Simulation summary

Calculations on ScMnFeB2 (I-4m2) with r2SCAN meta-GGA yield a D(E) averaged from about 0.4 eV below to about 0.4 eV above E_F of 0.453 states/eV per atom, a spin polarisation of the electronic states near the Fermi level of 7.10 % and a largest on-site spin moment of 2.051 Bohr magnetons.